Calculated properties

At the DFT-PBE level, Lu substituting for Y in YZn5 [P6/mmm] (25% Lu) shows a lattice parameter a of 5.308 angstrom, a c-axis lattice parameter of 4.191 angstrom, an avg. dopant–NN distance (18 neighbors) of 3.267 angstrom and a relative change in mean atomic volume of -0.624 %.

According to DFT-PBEsol, Sn substituting for Ga in GaAl [R-3m] (1 in 16) has a lattice parameter a of 2.901 angstrom, a c-axis lattice parameter of 14.16 angstrom, an avg. dopant–NN distance (12 neighbors) of 2.969 angstrom and a relative change in mean atomic volume of 1.941 %.